Computed values

Compound & Case & Functional & Remark & Result \\
\hline
W substituting for Al at the Σ5 (310)[001] symmetric tilt grain boundary in RhAl with the CsCl structure & solute concentration at the boundary of 1 atom/0.84 nm² & r2SCAN & not checked against measurements & E$_{seg}$ at the most stable segregation site, relative to a substitutional site in bulk RhAl (negative if bound) -1.47 eV \\
Al_Rh at the RhAl(110)/α-quartz SiO$_{2}$(0001) coincidence interface with O-terminated SiO$_{2}$ & substituting on the most compressed Rh site, one antisite atom per 1.25 nm², matched at 10:6 surface cells, rotated by 0°, SiO2 strained by 0.9% and -1.1% & r2SCAN & not checked against measurements; an idealized interface, with no sites tried inside the SiO2; the partner has distorted & impurity segregation energy with respect to a substitutional lattice site in bulk RhAl (negative if bound) -1.25 eV \\